Computed values

DFT (r2SCAN) gives Ag7SbSe6 [#146] a stiffness matrix element C11 of 73.1 GPa, a stiffness matrix element C12 of 42.6 GPa, a stiffness matrix element C13 of 45.5 GPa, a stiffness matrix element C33 of 75.0 GPa, a stiffness matrix element C44 of 3.7 GPa and a stiffness matrix element C14 of 4.8 GPa.
DFT (r2SCAN) gives Ba6ZnIn5 [#65] a reflectance at 450 nm of 63 %, a reflectance at 550 nm of 67 %, a reflectance at 633 nm of 65 % and a reflectance at 650 nm of 64 %.
r²SCAN+rVV10 predicts that Na2CeScSe4 [#10] has a hole eff. mass (b direction) of 15 m_e.
r²SCAN+U predicts that CsKMnF4 [#107] has an energy offset ΔE to the next same-spin valence band of 0.31 eV.
r²SCAN shifted to the HSE06 gap predicts that RbSiH5 [#46] has a refractive index along the a axis at 589 nm of 1.75, a refractive index at 589 nm for light polarized along b of 1.80 and a c-axis refractive index at 589 nm of 1.87.
DFT (r2SCAN) gives ScCoAl4 [#63] an electronic density of states at the Fermi level N(EF) of 0.36 per eV per atom.
DFT (r2SCAN) predicts that Rb2BaOsO6 [#148] has an electron effective mass of 0.94 m_e.
DFT (r2SCAN) gives CaRh6Sb4 [#187] a small-sphere absorption in water over the 400–700 nm range of 15 μm²/μm³ and a small-sphere absorption in water over the 700–1350 nm range of 5.1 μm²/μm³.
r²SCAN+rVV10 predicts that RaCe2S3 [#164] has a minimum cerium–sulfur bond distance d_min of 2.91 Å and a minimum radium–sulfur bond distance d_min of 3.21 Å.
hybrid DFT (HSE06) gives Li2PaIrO6 [#148] a calculated electronic band gap of 1.39 eV.
r²SCAN+U predicts that γ-LiV2O5 has an effective electron mass in the b direction of 9.8 m_e, an electron effective mass along a of 29 m_e and an effective mass of electrons along the crystallographic c axis of 37 m_e.
DFT (r2SCAN) predicts that Zr3Tc [#71] has a 4d-projected electron count per Zr site in the occupied bands of 3.0, a band center ε_4d − EF of occupied Zr states of -1.77 eV, a 4d-projected electron count per Tc site in the occupied bands of 6.3 and a band center ε_4d − EF of occupied Tc states of -1.97 eV.
DFT (r2SCAN) predicts that Hf5Se4 [#87] has a mean atomic volume of 21.2 Å3/atom.
DFT (r2SCAN) predicts that Cs7NaSi8 [#205] has an electron effective mass of 0.77 m_e.
r²SCAN shifted to the HSE06 gap predicts that CsIr(SO4)2 [#12] has a principal refractive index at 589 nm (39° from a) of 1.72, a principal index of refraction at λ = 589 nm with vibration direction 31° from c of 1.74 and a refractive index at 589 nm for light polarized along b of 1.75.
r²SCAN+rVV10 predicts that YSn3Se6 [#11] has an Y 4d partial density of states at the Fermi level per eV per Y atom of 0.13, a Sn 5s partial density of states at the Fermi level per eV per Sn atom of 0.23, a Sn 5p partial density of states at the Fermi level per eV per Sn atom of 0.077 and a Se 4p partial density of states at the Fermi level per eV per Se atom of 0.26.
r²SCAN+rVV10 gives LaAsSe [#11] a 5d-projected electron count per La site in the occupied bands of 1.9, a 4f-projected electron count per La site in the occupied bands of 0.2, a band center ε_4f − EF of occupied La states of -1.60 eV, a 4s-projected electron count per As site in the occupied bands of 1.7, a band center ε_4s − EF of occupied As states of -10.32 eV and a 4p-projected electron count per As site in the occupied bands of 3.4.
DFT (r2SCAN) predicts that Ba2Pd4InGe [#164] has a small-sphere absorption in water over the 400–700 nm range of 30 μm²/μm³ and a small-sphere absorption in water over the 700–1350 nm range of 6.0 μm²/μm³.
r²SCAN+rVV10 gives LiBaCeSe3 [#63] an effective hole mass parallel to a of 28 m_e.
r²SCAN+rVV10 gives La3PtSe2 [#71] a 4p-projected electron count per Se site in the occupied bands of 4.5 and a band center ε_4p − EF of occupied Se states of -3.95 eV.
DFT (r2SCAN) predicts that RhPdZnSn [#119] has a D(EF) with spin-orbit interaction of 0.38 per eV per atom.
r²SCAN+rVV10 gives In3ThI7 [Cm] a mean atomic volume of 42.5 Å3/atom.
r²SCAN+rVV10 gives NaCd2InTe4 [#121] a mean Bader charge on sodium atoms of 0.82 e, a mean Bader charge on cadmium atoms of 0.62 e, a mean Bader charge on indium atoms of 0.86 e and a mean Bader charge on tellurium atoms of -0.73 e.
DFT (r2SCAN) predicts that TiRhPt [P63/mmc] has a perceptual lightness L* of 81, an a* value of 0.00, a color parameter b* of 2 and a CIELAB chroma of 2.
r²SCAN+rVV10 predicts that C13H9F4I2NOS [#4] has a mean Bader charge on carbon atoms of 0.14 e, a mean Bader charge on hydrogen atoms of 0.14 e, a mean Bader charge on oxygen atoms of -1.35 e, a mean Bader charge on nitrogen atoms of -1.38 e, a mean Bader charge on sulfur atoms of 1.81 e and a mean Bader charge on iodine atoms of 0.29 e.
DFT (r2SCAN) predicts that La4YN5 [#79] has a mean Bader charge on lanthanum atoms of 1.80 e, a mean Bader charge on yttrium atoms of 1.96 e and a mean Bader charge on nitrogen atoms of -1.83 e.
DFT (r2SCAN) gives BaIrZnIn [#160] a compression modulus of 58 GPa.
hybrid DFT (HSE06) predicts that Mn5Fe4O12 [#2] has a calculated electronic band gap of 1.87 eV.
DFT (r2SCAN) gives CuCrHfS4 [#8] an absolute value of the nuclear quadrupole coupling constant of chromium of 6.90 MHz, a highest zero-field quadrupole resonance frequency of the Cr nuclei of 3.51 MHz, an EFG Vzz (Hf) of 6.99 ×10²¹ V/m², an EFG asymmetry (Hf) of 0.61, an absolute value of the nuclear quadrupole coupling constant of hafnium of 569 MHz and a highest zero-field quadrupole resonance frequency of the Hf nuclei of 117 MHz.
DFT (r2SCAN) gives Ba3Cu2In9 [#71] an unscreened Drude plasma energy of 3.32 eV, a lowest bare plasma energy over all polarisations of 3.00 eV, a lowest bulk plasmon energy of 10.59 eV, a −Re(ε)/Im(ε) at a wavelength of 633 nm of 0.18, an αs (opaque sample) of 37 % and a visible light transmission (VLT) through a 10 nm film of 20 %.
DFT (r2SCAN) predicts that La2CuN2 [#139] has an ε2 at 3 eV excluding the intraband (Drude) term of 3.7 and an ε2 at 5 eV excluding the intraband (Drude) term of 5.3.
DFT (r2SCAN) gives Hf3Cu2Al7 [R-3m] a mean Bader charge on hafnium atoms of 1.09 e, a mean Bader charge on copper atoms of -2.68 e and a mean Bader charge on aluminum atoms of 0.30 e.